According to PBEsol, LaSeS (Cm) has a mean atomic volume of 27 Å^3/atom. At the MACE-MPA-0 (machine-learned potential) level, Zr4CN3 (P2/m) shows a mean atomic volume of 12 Å^3/atom. At the r2SCAN+rVV10 level, Ti2MoSn (P4/mmm) shows a mean atomic volume of 17 Å^3/atom. According to HSE06, Al5P2Sb3 (R3m) has a mean atomic volume of 26 Å^3/atom.